Simulation summary

Task: estimate the PBE result for a sheet of NbS2 (+1% biaxial strain in its plane).
Answer: calculated band gap 0.00 eV